Calculated properties

Crystal	Symmetry	Method	Remark	m_e* [m_e]
AgInSnTe2Se2	P1	r2SCAN	-	0.13
Rb2Na2ZrS3Se	P1	r2SCAN	-	0.65
KMgAuSe2	P2/c	PBEsol	-	0.33
Cs2KLa3Te3Se3	P1	PBEsol	doubtful	0.52
Na3LuBrCl5	P1	r2SCAN	doubtful	0.44
CsRb2InBr4	P2/m	PBEsol	-	0.58
Y2PdZnO6	R-3	PBEsol+SOC	-	2.61
Ba4AsBiO	I4mm	r2SCAN	-	0.25
Cd2TiO4	C2/m	PBEsol+U	-	0.29
Au3VS3Se	R3m	r²SCAN+SOC	doubtful	1.86
ordered MgS0.6Te0.4	Imm2	MS0	-	0.26
B4N3P	Cm	PBEsol	-	0.34
RhScBr6	C2	rVV10	doubtful	2.01
RbKAgP	P21/m	PBEsol	-	0.34
MgCd5ZnTe7	R3m	PBEsol+D3	-	0.07
B6P5N	P-62m	GFN1-xTB (tight binding)	-	0.23
HfZrTiSeS5	Cm	r2SCAN	doubtful	0.80
Mg2BeHgTe4	P-42m	r2SCAN	doubtful	0.15
Li5AgH4At2	C222	optB86b-vdW	-	0.69
CsKPdBr4	I-4m2	AM05	-	1.17
Sr2SCl2	P-3m1	r²SCAN+rVV10	-	0.57
RbNaLi2Se2	P4mm	HSE06	-	0.29
BeAlSiP3	Cc	PBEsol	doubtful	0.34
ZnSiN2	R3m	r²SCAN+D4	-	0.26